When Bi incorporated on the Al sublattice in Ga3AlP4 (P-43m, No. 215) (alloy with an ordered atomic arrangement) is calculated with r2SCAN meta-GGA, the number of unpaired electrons per defect of charge +2 is 0.0, the number of unpaired electrons per defect of charge +1 is 1, the number of unpaired electrons per defect of charge 0 is 0.0 and the Bi local moment for q = +1 (PAW sphere) is -0.01 μ_B. We ran r2SCAN meta-GGA on a Co interstitial defect (Co$_\text{i}$) in HfSiO$_{4}$ (I4$_{1}$/amd) (remark: a lower state may be missing) and found that its number of unpaired electrons per defect of charge +3 is 0.0, its number of unpaired electrons per defect of charge +1 is 2, its number of unpaired electrons per defect of charge 0 is 1, its number of unpaired electrons per defect of charge -1 is 0.0, its number of unpaired electrons per defect of charge -3 is 0.0 and its Co local moment for q = +1 (PAW sphere) is 1.88 μ_B. We ran r2SCAN meta-GGA on a Ti interstitial defect (Ti$_\text{i}$) in cubic Dy$_{2}$O$_{3}$ (remark: the spin is unsure; a lower state may be missing; 4f moments left out) and found that its number of unpaired electrons per defect of charge +4 is 0.0, its number of unpaired electrons per defect of charge +3 is 1, its number of unpaired electrons per defect of charge +2 is 2, its number of unpaired electrons per defect of charge +1 is 3, its number of unpaired electrons per defect of charge 0 is 2 and its Ti local moment for q = +3 (PAW sphere) is 0.79 μ_B. When As-site Nb (NbAs) in As$_{2}$Se$_{3}$ (C2/m) (4i site, CN = 6 (Se), mean d = 2.68 Å) is calculated with r²SCAN+rVV10 (remark: the spin is unsure), the number of unpaired electrons per defect of charge +2 is 0.0, the number of unpaired electrons per defect of charge +1 is 1, the number of unpaired electrons per defect of charge -1 is 1, the number of unpaired electrons per defect of charge -2 is 0.0, the Nb local moment for q = +1 (PAW sphere) is 0.70 μ_B and the Nb local moment for q = -1 (PAW sphere) is 0.73 μ_B. When Te-site B (BTe) in zinc telluride (ZnTe) (F$\bar{4}$3m) is calculated with r²SCAN+rVV10 (remark: the spin is unsure), the number of unpaired electrons per defect of charge +1 is 2, the number of unpaired electrons per defect of charge 0 is 1, the B local moment for q = +1 (PAW sphere) is 0.38 μ_B and the B local moment for q = 0 (PAW sphere) is 0.22 μ_B. We ran r2SCAN meta-GGA on Au on Ti's site in tetragonal BaTiO3 (P4mm) (remark: the perfect host is probably unstable at 0 K; the spin is unsure) and found that its number of unpaired electrons per defect of charge +1 is 0.0, its number of unpaired electrons per defect of charge -1 is 0.0, its number of unpaired electrons per defect of charge -2 is 1, its number of unpaired electrons per defect of charge -3 is 0.0 and its Au local moment for q = -2 (PAW sphere) is 0.51 μ_B. We ran r²SCAN+rVV10 on interstitial Ti in zinc-blende CdTe (F-43m) (remark: the spin is unsure; a lower state may be missing) and found that its number of unpaired electrons per defect of charge +3 is 1, its number of unpaired electrons per defect of charge +2 is 2, its number of unpaired electrons per defect of charge +1 is 3, its Ti local moment for q = +3 (PAW sphere) is 0.93 μ_B, its Ti local moment for q = +2 (PAW sphere) is 1.64 μ_B and its Ti local moment for q = +1 (PAW sphere) is 2.03 μ_B. When interstitial Ta in ZrSiO4 (I41/amd) is calculated with r2SCAN meta-GGA (remark: the spin is unsure; a lower state may be missing), the number of unpaired electrons per defect of charge -3 is 0.0. When Al-site Co (CoAl) in ordered In$_{0.25}$Al$_{0.75}$P (P$\bar{4}$3m) (alloy with an ordered atomic arrangement) is calculated with r2SCAN meta-GGA, the number of unpaired electrons per defect of charge +1 is 1, the number of unpaired electrons per defect of charge -1 is 3, the Co local moment for q = +1 (PAW sphere) is 1.15 μ_B and the Co local moment for q = -1 (PAW sphere) is 2.26 μ_B. We ran r2SCAN meta-GGA on N-site S (SN) in Si$_{2}$CN$_{4}$ (Aea2) (Wyckoff 8b site, 1-fold coordinated by C, mean neighbour distance 1.21 Å) and found that its number of unpaired electrons per defect of charge -2 is 1 and its S local moment for q = -2 (PAW sphere) is 0.00 μ_B. We ran r2SCAN meta-GGA on Al-site Hf (HfAl) in ordered Ga$_{0.25}$Al$_{0.75}$P (P$\bar{4}$3m) (alloy with an ordered atomic arrangement) and found that its number of unpaired electrons per defect of charge +1 is 0.0 and its number of unpaired electrons per defect of charge 0 is 1. When Si-site Ce (CeSi) in α-Si$_{3}$N$_{4}$ (substitutional on Wyckoff letter c (multiplicity 6), nitrogen coordination number 4, mean neighbour distance 1.74 Å) is calculated with r2SCAN meta-GGA (remark: the spin is unsure), the number of unpaired electrons per defect of charge +2 is 0.0 and the Ce local moment for q = +1 (PAW sphere) is 0.00 μ_B. We ran r2SCAN meta-GGA on Sr-site Re (ReSr) in cubic perovskite TiSrO$_{3}$ (remark: the spin is unsure) and found that its number of unpaired electrons per defect of charge +5 is 0.0, its number of unpaired electrons per defect of charge +4 is 1, its number of unpaired electrons per defect of charge +3 is 2, its number of unpaired electrons per defect of charge +1 is 2, its Re local moment for q = +4 (PAW sphere) is 0.82 μ_B and its Re local moment for q = +3 (PAW sphere) is 1.62 μ_B. We ran r2SCAN meta-GGA on In-site Re (ReIn) in ordered In$_{0.5}$Al$_{0.5}$P (P$\bar{4}$m2) (remark: the spin is unsure) and found that its number of unpaired electrons per defect of charge +2 is 2, its number of unpaired electrons per defect of charge +1 is 1, its number of unpaired electrons per defect of charge 0 is 0.0, its number of unpaired electrons per defect of charge -1 is 1, its Re local moment for q = +2 (PAW sphere) is 1.33 μ_B and its Re local moment for q = +1 (PAW sphere) is 0.66 μ_B. We ran r2SCAN meta-GGA on Mg-site P (PMg) in ordered Mg$_{0.125}$Zn$_{0.875}$Se (F$\bar{4}$3m) (alloy with an ordered atomic arrangement) and found that its number of unpaired electrons per defect of charge +3 is 0.0, its number of unpaired electrons per defect of charge +2 is 1, its number of unpaired electrons per defect of charge +1 is 0.0, its number of unpaired electrons per defect of charge 0 is 1, its number of unpaired electrons per defect of charge -1 is 0.0 and its P local moment for q = +2 (PAW sphere) is 0.13 μ_B. When Zr-site Ga (GaZr) in lead zirconium oxide (PbZrO$_{3}$) (Pbam) is calculated with r2SCAN meta-GGA, the number of unpaired electrons per defect of charge 0 is 1 and the number of unpaired electrons per defect of charge -1 is 0.0. We ran r²SCAN+rVV10 on Au on Mg's site in Mg3CdTe4 (P-43m) (an ordered alloy) (remark: the spin is unsure) and found that its number of unpaired electrons per defect of charge 0 is 1 and its number of unpaired electrons per defect of charge -1 is 0.0. We ran r2SCAN meta-GGA on Al-site Sr (SrAl) in luzonite Ga$_{0.75}$Al$_{0.25}$As (alloy with an ordered atomic arrangement) (remark: the spin is unsure; a lower state may be missing) and found that its number of unpaired electrons per defect of charge 0 is 1, its number of unpaired electrons per defect of charge -1 is 0.0 and its Sr local moment for q = 0 (PAW sphere) is 0.05 μ_B. When Pb-site Fe (FePb) in rock-salt PbSe is calculated with r²SCAN+rVV10, the number of unpaired electrons per defect of charge +1 is 5, the number of unpaired electrons per defect of charge 0 is 4, the Fe local moment for q = +1 (PAW sphere) is 3.68 μ_B and the Fe local moment for q = 0 (PAW sphere) is 3.45 μ_B. When interstitial Ar in cubic Sc2O3 (Ia-3) is calculated with r2SCAN meta-GGA (remark: the spin is unsure; a lower state may be missing; the guest may have taken a host atom's site), the number of unpaired electrons per defect of charge +2 is 0.0. We ran r2SCAN meta-GGA on B-site Au (AuB) in zinc-blende BP (remark: the spin is unsure) and found that its number of unpaired electrons per defect of charge +2 is 0.0, its number of unpaired electrons per defect of charge +1 is 1, its number of unpaired electrons per defect of charge 0 is 0.0, its number of unpaired electrons per defect of charge -1 is 1, its Au local moment for q = +1 (PAW sphere) is 0.17 μ_B and its Au local moment for q = -1 (PAW sphere) is 0.18 μ_B. When a Cr interstitial defect (Cr$_\text{i}$) in lead zirconium titanium oxide (Pb$_{2}$ZrTiO$_{6}$) (R3m) is calculated with r2SCAN meta-GGA (remark: a lower state may be missing), the number of unpaired electrons per defect of charge 0 is 2 and the Cr local moment for q = +1 (PAW sphere) is 2.92 μ_B. We ran r2SCAN meta-GGA on Hf-site Re (ReHf) in ordered Hf$_{0.5}$Zr$_{0.5}$O$_{2}$ (P$\bar{1}$) (alloy with an ordered atomic arrangement) (remark: the spin is unsure) and found that its number of unpaired electrons per defect of charge +3 is 0.0, its number of unpaired electrons per defect of charge +2 is 1, its number of unpaired electrons per defect of charge +1 is 2, its number of unpaired electrons per defect of charge 0 is 3, its number of unpaired electrons per defect of charge -1 is 2 and its number of unpaired electrons per defect of charge -3 is 0.0. We ran r2SCAN meta-GGA on Ge-site Li (LiGe) in quartz-type GeO$_{2}$ and found that its number of unpaired electrons per defect of charge -3 is 0.0, its Li local moment for q = +2 (PAW sphere) is 0.00 μ_B, its Li local moment for q = 0 (PAW sphere) is 0.00 μ_B and its Li local moment for q = -2 (PAW sphere) is -0.01 μ_B.